Relaxed structures from a DFT study of the N vacancy at the threading edge (a-type) dislocation in GaN (P63mc)

They can include metastable forms and reference structures, such as a clean host or a free molecule. Learned potentials proposed many of the starting structures, and made any amorphous part.

The defect in the dipole's cell (Ga340N339, charge +1), relaxed in r2SCAN:
679
Lattice="27.1075 0 -0.0001 1.6682 27.6389 -0.0003 0 0 10.3674" pbc="T T T"
Ga 19.447 0.184 0.001
Ga 22.803 0.19 0
Ga 16.049 0.343 0.002
Ga 26.218 0.365 0.001
Ga 12.657 0.536 -0.001
Ga 2.521 0.551 0
Ga 5.916 0.705 -0.001
Ga 24.223 13.958 0
Ga 22.707 16.612 -0.001
Ga 18.441 19.789 0.005
Ga 15.418 19.977 0.002
Ga 2.936 20.059 0
Ga 12.33 20.111 -0.001
Ga 17.333 22.634 0.002
Ga 22.801 25.035 0.015
Ga 19.294 25.23 0.011
Ga 26.285 25.266 0.005
Ga 15.908 25.412 0
Ga 2.583 25.457 0.001
Ga 20.477 22.515 0.098
Ga 21.248 19.116 0.356
N 18.032 8.444 1.945
N 21.159 8.381 1.946
N 24.293 8.412 1.945
N 27.403 8.539 1.943
N 14.943 8.592 1.943
N 3.33 8.76 1.934
N 11.928 8.809 1.931
N 6.154 9.166 1.885
N 9.113 9.198 1.881
N 19.641 11.192 1.938
N 22.705 11.165 1.938
N 16.611 11.343 1.939
N 25.752 11.272 1.938
N 1.646 11.487 1.935
N 13.621 11.556 1.935
N 4.58 11.795 1.919
N 10.688 11.835 1.917
N 7.63 11.935 1.912
N 21.181 13.925 1.929
N 24.2 13.996 1.933
N 18.181 14.086 1.936
N 27.184 14.219 1.935
N 15.205 14.316 1.937
N 3.047 14.483 1.931
N 12.226 14.536 1.931
N 6.092 14.641 1.928
N 9.177 14.657 1.928
N 22.672 16.677 1.922
N 19.732 16.776 1.927
N 25.622 16.931 1.932
N 16.787 17.072 1.939
N 1.495 17.196 1.937
N 13.783 17.268 1.938
N 4.544 17.359 1.936
N 7.636 17.424 1.936
N 10.729 17.392 1.937
N 23.924 19.6 1.921
N 18.526 19.79 1.947
N 26.933 19.892 1.942
N 15.45 19.984 1.945
N 2.923 20.063 1.943
N 12.342 20.115 1.944
N 6.057 20.157 1.943
N 9.205 20.175 1.944
N 20.637 22.337 1.945
N 24.962 22.497 1.945
N 19.447 0.148 1.969
N 22.795 0.152 1.97
N 16.059 0.301 1.966
N 26.213 0.326 1.964
N 2.518 0.515 1.963
N 12.663 0.501 1.964
N 5.915 0.681 1.968
N 9.275 0.679 1.968
N 17.819 2.922 1.961
N 21.129 2.872 1.961
N 24.449 2.917 1.961
N 0.722 3.065 1.961
N 14.461 3.071 1.961
N 4.14 3.263 1.965
N 11.057 3.275 1.965
N 7.602 3.461 1.979
N 19.517 5.627 1.954
N 22.769 5.617 1.954
N 16.255 5.715 1.956
N 26.043 5.69 1.956
N 2.264 5.851 1.959
N 12.943 5.884 1.959
N 5.683 6.124 1.97
N 9.533 6.16 1.969
N 17.352 22.602 1.958
N 28.228 22.696 1.951
N 4.371 22.834 1.952
N 14.092 22.784 1.954
N 7.615 22.901 1.952
N 10.852 22.885 1.953
N 22.792 24.981 1.987
N 19.32 25.162 1.974
N 26.283 25.227 1.969
N 2.581 25.424 1.961
N 15.916 25.376 1.962
N 12.566 25.55 1.961
N 5.935 25.571 1.96
N 9.252 25.619 1.96
Ga 19.465 2.01 2.591
Ga 22.793 2.014 2.59
Ga 16.107 2.148 2.59
Ga 26.171 2.164 2.592
Ga 12.717 2.345 2.592
Ga 2.47 2.352 2.594
Ga 5.9 2.538 2.596
Ga 9.3 2.539 2.596
Ga 21.14 4.719 2.589
Ga 17.865 4.769 2.588
Ga 24.42 4.762 2.589
Ga 0.638 4.899 2.59
Ga 14.557 4.91 2.588
Ga 4.03 5.096 2.595
Ga 11.175 5.114 2.592
Ga 7.596 5.324 2.632
Ga 19.576 7.467 2.59
Ga 22.736 7.457 2.59
Ga 25.892 7.527 2.59
Ga 16.435 7.554 2.59
Ga 1.904 7.672 2.591
Ga 13.34 7.707 2.589
Ga 4.928 7.886 2.59
Ga 10.337 7.917 2.588
Ga 21.166 10.211 2.591
Ga 24.26 10.242 2.591
Ga 18.081 10.277 2.591
Ga 15.044 10.432 2.588
Ga 27.322 10.375 2.59
Ga 3.221 10.597 2.585
Ga 12.053 10.647 2.583
Ga 6.138 10.958 2.583
Ga 9.137 10.983 2.581
Ga 19.639 13.009 2.591
Ga 22.71 12.979 2.591
Ga 25.758 13.096 2.589
Ga 16.621 13.176 2.588
Ga 1.645 13.323 2.585
Ga 13.642 13.397 2.584
Ga 4.611 13.605 2.586
Ga 10.671 13.643 2.585
Ga 7.639 13.731 2.584
Ga 21.176 15.71 2.597
Ga 24.224 15.799 2.597
Ga 18.166 15.903 2.594
Ga 27.199 16.048 2.587
Ga 15.214 16.157 2.587
Ga 3.069 16.308 2.587
Ga 12.22 16.361 2.587
Ga 6.107 16.456 2.587
Ga 9.174 16.473 2.587
Ga 22.555 18.463 2.561
Ga 19.853 18.585 2.559
Ga 25.552 18.737 2.592
Ga 16.898 18.907 2.592
Ga 1.437 19.026 2.588
Ga 13.85 19.099 2.588
Ga 4.518 19.186 2.587
Ga 7.636 19.249 2.587
Ga 10.755 19.219 2.587
Ga 18.942 21.612 2.577
Ga 26.7 21.714 2.595
Ga 15.664 21.813 2.585
Ga 2.792 21.889 2.588
Ga 12.44 21.946 2.587
Ga 6.012 21.987 2.587
Ga 9.227 22.006 2.587
Ga 20.998 24.145 2.582
Ga 24.622 24.311 2.602
Ga 17.553 24.438 2.585
Ga 28.047 24.52 2.592
Ga 14.195 24.621 2.587
Ga 4.295 24.666 2.589
Ga 7.604 24.738 2.588
Ga 10.891 24.723 2.588
Ga 22.782 26.883 2.593
Ga 19.386 27.014 2.588
Ga 26.216 27.068 2.593
Ga 15.983 27.217 2.59
Ga 2.524 27.257 2.592
Ga 5.916 27.414 2.591
Ga 12.601 27.396 2.59
Ga 9.261 27.466 2.591
Ga 7.643 8.451 2.712
Ga 23.734 21.301 2.727
N 21.141 4.733 4.547
N 17.868 4.785 4.547
N 24.419 4.78 4.547
N 0.632 4.923 4.548
N 14.564 4.931 4.547
N 19.579 7.469 4.537
N 22.734 7.461 4.537
N 25.884 7.528 4.535
N 16.445 7.551 4.535
N 1.886 7.665 4.529
N 13.363 7.694 4.528
N 4.897 7.861 4.519
N 10.376 7.889 4.516
N 7.648 8.156 4.505
N 21.165 10.209 4.533
N 24.262 10.238 4.532
N 18.079 10.269 4.532
N 15.04 10.415 4.53
N 27.329 10.36 4.529
N 3.232 10.578 4.524
N 12.048 10.627 4.523
N 6.156 10.914 4.5
N 9.125 10.941 4.498
N 19.635 13.006 4.528
N 22.71 12.979 4.528
N 25.771 13.081 4.526
N 16.612 13.16 4.528
N 1.664 13.301 4.526
N 13.629 13.375 4.527
N 4.63 13.581 4.518
N 10.658 13.619 4.517
N 7.641 13.71 4.512
N 21.173 15.728 4.525
N 24.237 15.786 4.524
N 18.162 15.894 4.528
N 27.216 16.026 4.525
N 15.206 16.135 4.53
N 3.084 16.288 4.526
N 12.21 16.342 4.527
N 6.114 16.442 4.524
N 9.171 16.458 4.524
N 22.662 18.453 4.461
N 19.78 18.602 4.473
N 25.583 18.727 4.52
N 16.875 18.894 4.533
N 1.45 19.012 4.532
N 13.84 19.085 4.534
N 4.524 19.177 4.533
N 7.636 19.243 4.533
N 10.752 19.21 4.534
N 18.92 21.596 4.545
N 15.669 21.811 4.548
N 2.779 21.894 4.546
N 12.445 21.949 4.545
N 6.008 21.993 4.543
N 9.228 22.011 4.543
N 7.603 24.754 4.55
N 19.465 2.032 4.556
N 22.796 2.038 4.555
N 16.106 2.178 4.552
N 26.172 2.196 4.553
N 2.47 2.385 4.556
N 12.717 2.374 4.556
N 5.902 2.561 4.565
N 9.299 2.56 4.565
N 4.026 5.124 4.557
N 11.181 5.139 4.556
N 7.6 5.335 4.59
N 23.498 21.342 4.561
N 26.651 21.715 4.554
N 20.992 24.232 4.551
N 24.609 24.327 4.57
N 17.554 24.463 4.557
N 28.037 24.54 4.556
N 14.197 24.638 4.552
N 4.291 24.686 4.551
N 10.892 24.738 4.55
N 22.786 26.906 4.568
N 19.383 27.059 4.555
N 26.215 27.099 4.558
N 15.981 27.248 4.555
N 2.523 27.289 4.555
N 5.917 27.439 4.556
N 12.6 27.419 4.556
N 9.261 27.487 4.556
Ga 19.446 0.185 5.185
Ga 22.803 0.191 5.184
Ga 16.048 0.345 5.185
Ga 26.218 0.365 5.185
Ga 12.657 0.536 5.183
Ga 2.521 0.551 5.184
Ga 5.916 0.705 5.183
Ga 9.273 0.702 5.182
Ga 17.816 2.949 5.18
Ga 21.131 2.896 5.18
Ga 24.454 2.946 5.18
Ga 0.723 3.099 5.18
Ga 14.458 3.103 5.179
Ga 4.142 3.298 5.18
Ga 11.055 3.31 5.179
Ga 7.602 3.472 5.181
Ga 19.519 5.636 5.178
Ga 22.769 5.628 5.178
Ga 16.258 5.725 5.175
Ga 26.041 5.703 5.176
Ga 2.259 5.865 5.171
Ga 12.948 5.895 5.169
Ga 5.686 6.15 5.167
Ga 9.527 6.19 5.165
Ga 18.033 8.435 5.18
Ga 21.159 8.376 5.18
Ga 24.294 8.406 5.18
Ga 27.402 8.526 5.179
Ga 14.947 8.575 5.178
Ga 3.326 8.738 5.178
Ga 11.937 8.785 5.175
Ga 6.191 9.109 5.156
Ga 9.086 9.141 5.153
Ga 19.636 11.178 5.183
Ga 22.707 11.153 5.183
Ga 16.6 11.321 5.18
Ga 25.765 11.251 5.181
Ga 1.662 11.462 5.177
Ga 13.61 11.53 5.176
Ga 4.605 11.764 5.172
Ga 10.669 11.804 5.171
Ga 7.634 11.909 5.169
Ga 21.178 13.914 5.188
Ga 24.218 13.967 5.185
Ga 18.163 14.058 5.183
Ga 27.21 14.19 5.179
Ga 15.184 14.287 5.179
Ga 3.073 14.457 5.177
Ga 12.207 14.511 5.177
Ga 6.104 14.623 5.175
Ga 9.171 14.639 5.175
Ga 22.697 16.655 5.188
Ga 19.709 16.761 5.19
Ga 25.657 16.906 5.185
Ga 16.759 17.047 5.186
Ga 1.52 17.173 5.181
Ga 13.766 17.246 5.182
Ga 4.558 17.345 5.18
Ga 7.638 17.413 5.179
Ga 10.721 17.378 5.18
Ga 24.023 19.611 5.176
Ga 18.443 19.789 5.194
Ga 26.969 19.884 5.183
Ga 15.42 19.976 5.186
Ga 2.936 20.058 5.182
Ga 12.331 20.11 5.182
Ga 6.061 20.156 5.181
Ga 9.203 20.173 5.18
Ga 24.902 22.496 5.188
Ga 17.329 22.637 5.197
Ga 28.216 22.709 5.181
Ga 4.37 22.848 5.182
Ga 14.087 22.8 5.184
Ga 7.615 22.913 5.181
Ga 10.85 22.896 5.181
Ga 22.798 25.036 5.199
Ga 19.291 25.238 5.196
Ga 26.285 25.266 5.19
Ga 15.907 25.413 5.185
Ga 2.583 25.457 5.185
Ga 5.937 25.596 5.182
Ga 9.252 25.639 5.182
Ga 12.562 25.573 5.182
Ga 20.45 22.552 5.312
Ga 21.268 19.271 5.376
N 16.051 0.316 7.148
N 26.212 0.325 7.148
N 2.517 0.515 7.147
N 12.66 0.505 7.147
N 17.818 2.926 7.145
N 21.13 2.875 7.144
N 24.45 2.918 7.145
N 0.721 3.065 7.144
N 14.458 3.077 7.144
N 4.14 3.263 7.149
N 11.056 3.277 7.149
N 19.518 5.628 7.138
N 22.769 5.619 7.138
N 16.254 5.717 7.139
N 26.043 5.69 7.139
N 2.264 5.85 7.143
N 12.942 5.886 7.142
N 18.033 8.446 7.129
N 21.159 8.383 7.129
N 24.293 8.413 7.129
N 27.403 8.538 7.126
N 14.942 8.592 7.126
N 3.331 8.758 7.118
N 11.928 8.809 7.115
N 6.155 9.165 7.069
N 9.113 9.197 7.065
N 19.642 11.198 7.123
N 22.704 11.17 7.122
N 16.611 11.344 7.122
N 25.754 11.269 7.121
N 1.648 11.483 7.118
N 13.62 11.555 7.118
N 4.581 11.794 7.103
N 10.687 11.834 7.101
N 7.631 11.934 7.096
N 21.181 13.944 7.117
N 24.205 13.991 7.115
N 18.179 14.087 7.118
N 27.19 14.211 7.119
N 15.202 14.314 7.121
N 3.05 14.481 7.115
N 12.225 14.535 7.115
N 6.093 14.64 7.111
N 9.177 14.656 7.111
N 22.692 16.699 7.11
N 19.72 16.817 7.12
N 25.647 16.918 7.117
N 16.77 17.071 7.125
N 1.506 17.194 7.121
N 13.776 17.266 7.122
N 4.549 17.359 7.12
N 7.636 17.424 7.119
N 10.726 17.391 7.12
N 24.054 19.568 7.099
N 18.424 19.803 7.127
N 26.983 19.895 7.124
N 15.408 19.99 7.126
N 2.941 20.065 7.125
N 12.327 20.117 7.127
N 6.062 20.159 7.126
N 9.202 20.176 7.127
N 20.554 22.454 7.14
N 24.944 22.489 7.141
N 17.334 22.614 7.146
N 28.226 22.697 7.136
N 4.371 22.835 7.136
N 14.083 22.789 7.138
N 7.614 22.903 7.136
N 10.848 22.887 7.136
N 2.58 25.424 7.144
N 15.91 25.384 7.146
N 5.935 25.572 7.143
N 9.251 25.62 7.144
N 12.563 25.552 7.144
N 19.446 0.157 7.154
N 22.796 0.156 7.153
N 5.914 0.682 7.151
N 9.274 0.68 7.152
N 7.601 3.462 7.163
N 5.683 6.124 7.154
N 9.532 6.16 7.152
N 21.275 19.552 7.157
N 22.784 24.994 7.172
N 19.299 25.206 7.158
N 26.279 25.224 7.154
Ga 19.466 2.016 7.774
Ga 22.793 2.016 7.774
Ga 16.103 2.157 7.774
Ga 26.171 2.164 7.775
Ga 12.716 2.348 7.776
Ga 2.47 2.352 7.777
Ga 5.9 2.538 7.78
Ga 9.3 2.54 7.779
Ga 21.14 4.721 7.773
Ga 17.865 4.772 7.772
Ga 24.421 4.763 7.773
Ga 0.637 4.899 7.773
Ga 14.555 4.914 7.772
Ga 4.03 5.096 7.779
Ga 11.174 5.115 7.776
Ga 7.596 5.325 7.815
Ga 19.576 7.469 7.774
Ga 22.736 7.458 7.774
Ga 25.892 7.527 7.774
Ga 16.435 7.556 7.773
Ga 1.904 7.671 7.775
Ga 13.34 7.708 7.773
Ga 4.929 7.885 7.774
Ga 10.337 7.918 7.772
Ga 21.166 10.214 7.774
Ga 24.259 10.245 7.774
Ga 18.082 10.28 7.774
Ga 15.044 10.432 7.772
Ga 27.323 10.373 7.773
Ga 3.222 10.595 7.769
Ga 12.053 10.647 7.767
Ga 6.139 10.957 7.766
Ga 9.137 10.982 7.765
Ga 19.641 13.018 7.773
Ga 22.708 12.988 7.773
Ga 25.761 13.093 7.772
Ga 16.621 13.177 7.771
Ga 1.65 13.318 7.769
Ga 13.64 13.395 7.768
Ga 4.614 13.604 7.769
Ga 10.67 13.641 7.769
Ga 7.639 13.73 7.768
Ga 21.176 15.749 7.764
Ga 24.231 15.797 7.767
Ga 18.168 15.912 7.764
Ga 27.213 16.037 7.772
Ga 15.207 16.154 7.771
Ga 3.076 16.305 7.771
Ga 12.215 16.359 7.771
Ga 6.109 16.455 7.771
Ga 9.173 16.471 7.77
Ga 22.65 18.486 7.806
Ga 19.786 18.644 7.8
Ga 25.619 18.727 7.78
Ga 16.851 18.912 7.772
Ga 1.466 19.025 7.774
Ga 13.828 19.099 7.773
Ga 4.528 19.186 7.772
Ga 7.636 19.249 7.771
Ga 10.748 19.218 7.771
Ga 18.935 21.605 7.751
Ga 26.694 21.708 7.775
Ga 15.655 21.815 7.766
Ga 2.791 21.89 7.77
Ga 12.436 21.948 7.769
Ga 6.012 21.988 7.77
Ga 9.226 22.007 7.77
Ga 20.97 24.195 7.778
Ga 24.611 24.304 7.786
Ga 17.55 24.446 7.766
Ga 28.044 24.519 7.775
Ga 14.192 24.624 7.771
Ga 4.295 24.667 7.772
Ga 7.603 24.739 7.772
Ga 10.889 24.725 7.772
Ga 22.783 26.89 7.776
Ga 19.376 27.038 7.774
Ga 26.214 27.066 7.776
Ga 15.98 27.223 7.774
Ga 2.523 27.257 7.776
Ga 5.915 27.414 7.774
Ga 12.6 27.398 7.774
Ga 9.261 27.467 7.774
Ga 7.643 8.45 7.895
Ga 23.698 21.252 7.881
N 19.465 2.032 9.74
N 22.796 2.037 9.739
N 16.106 2.177 9.738
N 26.172 2.196 9.736
N 2.47 2.385 9.74
N 12.717 2.374 9.74
N 5.902 2.561 9.749
N 9.299 2.56 9.749
N 21.141 4.733 9.731
N 17.868 4.784 9.731
N 24.419 4.78 9.731
N 0.632 4.923 9.731
N 14.564 4.93 9.731
N 4.026 5.123 9.741
N 11.181 5.138 9.74
N 19.579 7.468 9.721
N 22.734 7.46 9.721
N 25.885 7.527 9.719
N 16.445 7.55 9.718
N 1.887 7.664 9.713
N 13.362 7.693 9.712
N 4.897 7.861 9.703
N 10.376 7.889 9.7
N 7.648 8.156 9.689
N 21.165 10.207 9.716
N 24.263 10.236 9.715
N 18.078 10.267 9.715
N 15.039 10.413 9.713
N 27.33 10.358 9.713
N 3.232 10.578 9.708
N 12.047 10.627 9.707
N 6.156 10.914 9.684
N 9.125 10.941 9.682
N 19.631 13 9.71
N 22.713 12.973 9.711
N 25.776 13.075 9.71
N 16.606 13.153 9.711
N 1.665 13.301 9.71
N 13.627 13.375 9.711
N 4.63 13.581 9.701
N 10.657 13.619 9.701
N 7.641 13.71 9.696
N 21.173 15.714 9.698
N 24.25 15.771 9.699
N 18.146 15.877 9.701
N 27.217 16.026 9.712
N 15.202 16.134 9.715
N 3.084 16.288 9.711
N 12.208 16.341 9.711
N 6.114 16.442 9.708
N 9.171 16.458 9.708
N 22.666 18.424 9.731
N 19.762 18.569 9.737
N 25.58 18.73 9.716
N 16.869 18.894 9.721
N 1.451 19.013 9.72
N 13.837 19.085 9.721
N 4.523 19.178 9.718
N 7.636 19.243 9.718
N 10.751 19.21 9.719
N 23.492 21.345 9.727
N 18.916 21.589 9.728
N 26.653 21.714 9.734
N 15.667 21.81 9.732
N 2.779 21.894 9.729
N 12.444 21.949 9.729
N 6.008 21.993 9.727
N 9.228 22.011 9.727
N 17.555 24.463 9.741
N 28.037 24.54 9.74
N 14.197 24.639 9.736
N 4.291 24.686 9.735
N 10.892 24.738 9.734
N 7.603 24.754 9.734
N 19.383 27.057 9.744
N 26.215 27.099 9.741
N 15.982 27.248 9.739
N 2.523 27.289 9.738
N 5.917 27.439 9.74
N 12.6 27.419 9.74
N 9.261 27.487 9.74
N 7.6 5.335 9.774
N 20.99 24.229 9.754
N 24.609 24.328 9.753
N 22.786 26.906 9.752
Ga 9.527 6.189 10.348
Ga 6.191 9.109 10.34
Ga 9.086 9.141 10.337
Ga 9.274 0.702 10.366
Ga 17.817 2.948 10.364
Ga 21.131 2.895 10.364
Ga 24.454 2.945 10.364
Ga 0.723 3.099 10.364
Ga 14.458 3.102 10.363
Ga 4.142 3.298 10.364
Ga 11.055 3.309 10.362
Ga 7.602 3.472 10.365
Ga 19.519 5.635 10.361
Ga 22.769 5.628 10.362
Ga 16.258 5.725 10.359
Ga 26.041 5.703 10.36
Ga 2.259 5.864 10.355
Ga 12.948 5.894 10.353
Ga 5.686 6.149 10.351
Ga 18.032 8.433 10.363
Ga 21.159 8.375 10.364
Ga 24.294 8.404 10.364
Ga 27.403 8.524 10.363
Ga 14.946 8.573 10.362
Ga 3.326 8.738 10.362
Ga 11.937 8.785 10.359
Ga 22.708 11.149 10.366
Ga 19.635 11.174 10.365
Ga 25.766 11.248 10.365
Ga 16.598 11.317 10.363
Ga 1.662 11.461 10.361
Ga 13.61 11.529 10.36
Ga 4.605 11.764 10.355
Ga 10.668 11.804 10.354
Ga 7.633 11.909 10.353
Ga 21.177 13.903 10.364
Ga 18.157 14.048 10.365
Ga 27.21 14.19 10.363
Ga 15.183 14.286 10.362
Ga 3.073 14.457 10.361
Ga 12.207 14.511 10.361
Ga 6.104 14.623 10.359
Ga 9.171 14.639 10.359
Ga 19.695 16.717 10.361
Ga 25.654 16.906 10.364
Ga 16.759 17.045 10.365
Ga 1.52 17.173 10.365
Ga 13.764 17.246 10.365
Ga 4.558 17.345 10.364
Ga 7.638 17.413 10.363
Ga 10.72 17.378 10.364
Ga 24.008 19.624 10.351
Ga 26.966 19.886 10.366
Ga 6.061 20.156 10.365
Ga 9.202 20.173 10.365
Ga 24.9 22.492 10.352
Ga 28.216 22.709 10.362
Ga 4.37 22.848 10.365
Ga 14.088 22.8 10.366
Ga 7.615 22.913 10.365
Ga 10.85 22.896 10.365
Ga 5.937 25.596 10.366
Ga 9.252 25.639 10.366
Ga 12.562 25.573 10.366
